[r2SCAN] TiVN2 [P63/mmc, no. 194]: density = 5.77 g/cm³, energy above competing phases = 125 meV/atom, cohesive energy = 6.26 eV/atom, states at Fermi level = 0.65 per eV per atom
[r2SCAN] La4O5Te [I-4]: density = 6.34 g/cm³, energy above competing phases = 80 meV/atom, cohesive energy = 6.63 eV/atom
[r2SCAN] LiAgCr2S4 [Cm, no. 8]: density = 4.21 g/cm³, energy above competing phases = 57 meV/atom, cohesive energy = 3.87 eV/atom
[r2SCAN] hexagonal lanthanum(III) phosphate: density = 3.97 g/cm³, energy above competing phases = 36 meV/atom, cohesive energy = 6.38 eV/atom [experiment: LaPO4 (monazite, P21/c): density 5.08 g/cm³ (calculated from cell)]
[r2SCAN] Tl2UTcO6 [Fm-3m, no. 225]: density = 9.86 g/cm³, cohesive energy = 5.33 eV/atom
[r²SCAN+rVV10] Cs3IO(IO3)2 [P1, no. 1]: density = 5.04 g/cm³, energy above competing phases = 87 meV/atom, cohesive energy = 3.13 eV/atom
[r2SCAN] ScAlSi2O7 [C2]: density = 3.48 g/cm³, energy above competing phases = 34 meV/atom, cohesive energy = 6.61 eV/atom
[r²SCAN+rVV10] Tl2ZnI4 [P21]: density = 6.02 g/cm³, energy above competing phases = 1 meV/atom, cohesive energy = 2.45 eV/atom
[r2SCAN] AuVS2 [R3m]: density = 7.18 g/cm³, energy above competing phases = 20 meV/atom, cohesive energy = 4.32 eV/atom, states at Fermi level = 0.14 per eV per atom
[PBE] Y3ScO6 [R-3, no. 148]: density = 4.73 g/cm³, energy above competing phases = -4 meV/atom, cohesive energy = 7.12 eV/atom
[r²SCAN+D4] YSc2Te2Br5 [P-1]: density = 4.01 g/cm³, energy above competing phases = 32 meV/atom
[r2SCAN] LuY2H4 [P-3m1, no. 164]: density = 5.82 g/cm³, energy above competing phases = 62 meV/atom, cohesive energy = 3.75 eV/atom, states at Fermi level = 0.30 per eV per atom
[r2SCAN] corundum-type dicobalt trioxide: density = 6.54 g/cm³, energy above competing phases = -39 meV/atom, cohesive energy = 4.92 eV/atom [experiment: Co2O3 (phase not stated): density 5.18 g/cm³ (288 to 298 K)]
[r2SCAN] Gd2IrAu3Ga4 [P4mm, no. 99]: density = 11.77 g/cm³, cohesive energy = 4.36 eV/atom, states at Fermi level = 0.48 per eV per atom
[r²SCAN+D4] BiCuP2Se6 [P-31c, no. 163]: density = 5.41 g/cm³, energy above competing phases = 19 meV/atom
[PBE] EuMgGa [Pnma, no. 62]: density = 5.34 g/cm³, energy above competing phases = 12 meV/atom, cohesive energy = 2.40 eV/atom, states at Fermi level = 1.09 per eV per atom
[r2SCAN] K3NbO4 [I-42m, no. 121]: density = 2.86 g/cm³, cohesive energy = 4.89 eV/atom
[PBE] Sc3GaN [Pm-3m, no. 221]: density = 4.30 g/cm³, energy above competing phases = -104 meV/atom, cohesive energy = 5.21 eV/atom, states at Fermi level = 0.45 per eV per atom
[r²SCAN+U] TlBa2MnO5 [Ima2]: density = 7.28 g/cm³
[r²SCAN+rVV10] CaZn2P2 [P-3m1]: density = 4.11 g/cm³, energy above competing phases = -105 meV/atom, cohesive energy = 3.38 eV/atom
[r2SCAN] zinc blende germanium carbide: density = 5.90 g/cm³, cohesive energy = 5.38 eV/atom
[r²SCAN+rVV10] Ba2ZnS3 [Pnma, no. 62]: density = 4.57 g/cm³, energy above competing phases = -26 meV/atom, cohesive energy = 4.54 eV/atom [experiment: density 4.52 g/cm³ (orthorhombic, calculated from lattice parameters)]
[r2SCAN] YNb4Fe6Be2 [P6/mmm, no. 191]: density = 7.37 g/cm³, energy above competing phases = 65 meV/atom, cohesive energy = 5.07 eV/atom, states at Fermi level = 0.65 per eV per atom
[PBE] HoBi2O4Cl [P4/mmm, no. 123]: density = 8.26 g/cm³, energy above competing phases = -59 meV/atom
[r²SCAN+rVV10] CsCr2F6 [P212121]: density = 4.29 g/cm³, energy above competing phases = 4 meV/atom, cohesive energy = 4.57 eV/atom
[r²SCAN+U] cubic perovskite potassium trifluoromanganate [Pm-3m, no. 221]: density = 3.39 g/cm³, energy above competing phases = -21 meV/atom [experiment: density 3.42 g/cm³ (perovskite)]
[r2SCAN] LiSr3MgAs3 [Pm, no. 6]: density = 3.95 g/cm³, energy above competing phases = 36 meV/atom, cohesive energy = 3.38 eV/atom
[r²SCAN+U+rVV10] CsFeBr4 [Pnma, no. 62]: density = 3.84 g/cm³, energy above competing phases = 11 meV/atom
[r2SCAN] GdPt [Pnma, no. 62]: density = 12.94 g/cm³, cohesive energy = 6.13 eV/atom, states at Fermi level = 0.53 per eV per atom
[r²SCAN+D3] La3SbO4Cl4 [P4mm, no. 99]: density = 5.44 g/cm³
[r2SCAN] SnTa2O6 [C2/c]: density = 8.20 g/cm³, energy above competing phases = -28 meV/atom, cohesive energy = 6.77 eV/atom
[r²SCAN+U] Mg2CoO4 [Fd-3m]: density = 3.96 g/cm³, energy above competing phases = 138 meV/atom